{"formula": "amorphous GeSbTeSe (atomic ratio Ge:Sb:Te:Se = 7:23:24:46)", "xc": "r2SCAN+rVV10", "remark": "a learned potential made the glass", "mass density [g/cm³]": 5.233, "Young modulus [GPa]": 19.227, "mean coordination number (MCN)": 2.487, "bond length (mean) [angstrom]": 2.632, "formation energy relative to the pure elements [eV per atom]": -0.105}